Computed values

Sc4AsSe3 (I4/mmm) | r2SCAN+rVV10 | shear modulus: 54 GPa | Young's modulus E: 134 GPa
Ba2KAs (Cmcm) | r2SCAN+rVV10 | magnetic moment: 0.00 Bohr magnetons per atom
α-GaF3(01-12) surface, against: GaAs | band alignment (HSE06, as a correction to r2SCAN+rVV10) (remark: about 1.1 eV more on a face of like energy) | E_CBM − E_CBM(GaAs) for the most stable facet in HSE06: -2.11 eV | minimum band offset relative to GaAs (HSE06): -2.11 eV
Bi4Sn2AlTi9Cs (P-6m2) | a learned potential, on slabs that it relaxed and DFT didn't | ⟨γ⟩_Wulff (MLIP-relaxed slabs, not DFT-relaxed): 0.57 J/m2 | area fraction of the dominant facet family in the Wulff shape (MLIP-relaxed slabs, no DFT relaxation): 68 % | equilibrium crystal shape (ECS) flatness (slabs relaxed by ML potential, not DFT): 4.25 | Wulff shape elongation (MLIP-relaxed slabs, no DFT relaxation): 1 | Wulff shape sphericity (MLIP-relaxed slabs, no DFT relaxation): 0.67
pyrite-type MgTe2 (Pa-3) | HSEsol | computed minimum direct band gap: 1.81 eV | bandgap calculated with spin–orbit coupling (SOC): 1.71 eV | density: 5.43 g/cm3 | energy relative to competing phases: -45 meV atom⁻¹
Ruddlesden-Popper Al2La2SrO7 | DFT-r2SCAN | shear modulus: 97 GPa | Young's modulus E: 247 GPa; vs experimental value: shear modulus 100 GPa
Nb2C (Pnnm), dilute Cu solute | DFT-r2SCAN | Cu solution enthalpy: 2.63 eV | Cu solution enthalpy at saturation: 2.63 eV | misfit volume of Cu: -3.4 Å3 | change in heat of solution ΔH_sol on going from the elemental reference to saturation: 0.00 eV
Ba6Hf3O10(O2)2 (C2/c) | r2SCAN+rVV10 | bulk modulus K: 124 GPa
Mo3Al2C (P4132), (111) surface | DFT-r2SCAN | surface energy: 2.32 J/m2
NbMo3O8 (P1) | r2SCAN+rVV10 | largest atom-resolved magnetic moment: 0.30 Bohr magnetons | μ_0M_s: 0.00 T | spin polarization ratio at the Fermi energy (absolute value): 0.00 % | ferromagnetic stabilization energy relative to the lowest competing magnetic order: -9 meV per magnetic atom
Rh3Nb(111) surface (Pm-3m) | DFT-r2SCAN | surface energy: 2.53 J/m2
MgSi2O5 (Cmme) | DFT-HSE06 | computed minimum direct band gap: 6.87 eV
Ni38TeO40 (Cm) | r2SCAN+U | density: 6.71 g/cm3 | energy relative to competing phases: 40 meV atom⁻¹
Ru2BiCa2O7(100) surface (Cmc21) | RPBE | RPBE ΔE_ads(*H): -0.61 eV | OH adsorption energy using the revised PBE functional of Hammer, Hansen and Nørskov: -0.07 eV | energy of adsorption of H minus that of OH using the Hammer–Hansen–Nørskov revised PBE (RPBE) functional: -0.54 eV
Tb6ScMg22 (R3m) | DFT-r2SCAN (remark: 4f moments left out) | magnetic moment: 0.00 Bohr magnetons per atom
T2-Al2MgC2 | G0W0 with the Wannier-Mott model (from r2SCAN) (remark: estimated for the indirect exciton, with the direct one at 4.02 eV, and with the binding by the Wannier-Mott model) | computed G0W0+BSE optical gap: 2.68 eV
Ir2Ru3V (P1) | DFT-r2SCAN | mean formation energy of a set of vacancies: 2.67 eV
Ba25Ra7O32 (Pm-3m) | DFT-r2SCAN | volume: 21.8 Å³ per atom
Ni2Zr3Sc3 (Cm) | DFT-r2SCAN | E_form: -0.22 eV per atom
SrHf4N6 (Cmcm) | r2SCAN+rVV10 | shear modulus: 121 GPa | Young's modulus E: 301 GPa
BeLi2SiC2 (I-42d) | DFT-r2SCAN | magnetic moment: 0.00 Bohr magnetons per atom
TiLa2N3 (Immm) | DFT-r2SCAN | shear modulus: 85 GPa | Young's modulus E: 213 GPa
GdNaGe38Se8S32 (P1) | DFT-HSE06 | computed energy gap: 2.19 eV
Li3Zn14Ni13Si2O32 (C2/m) | r2SCAN+U | shear modulus: 78 GPa | Young's modulus E: 206 GPa
Ni2CrTh4N7 (Immm), (001) surface | r2SCAN+rVV10 | vacuum work function: 2.28 eV
In5O6HCl4 (P21/m) | optB86b-vdW | magnetic moment: 0.00 Bohr magnetons per atom
LaBP2 (I-42d) | HSE06+D3 | magnetic moment: 0.00 Bohr magnetons per atom
Cu4Pd2CsP2 (P4/mmm) | DFT-r2SCAN | density: 6.48 g/cm3 | cohesion energy: 3.75 eV per atom | density of states at the Fermi level: 0.284 per eV per atom
V2SrO5(201) surface (Pmmn) | DFT-r2SCAN | surface energy: 0.85 J/m2
Cu5As2 (R-3m) | DFT-PBEsol | magnetic moment: 0.00 Bohr magnetons per atom
PtTe (R-3m) | r2SCAN+rVV10 | magnetic moment: 0.00 Bohr magnetons per atom
Ni5MnO6 (C2/m) | r2SCAN+U | volume: 9.4 Å³ per atom